- Rb3Ag2NiCl9 (P-3m1): r²SCAN+U+rVV10 principal component of the electric field gradient at the silver site -0.25 ×10²¹ V/m², ηQ(Ag) 0.00, principal component of the electric field gradient at the nickel site -0.11 ×10²¹ V/m², ηQ(Ni) 0.00, magnitude of the Ni quadrupole coupling constant 0.413 MHz, max. NQR freq. (Ni) 0.207 MHz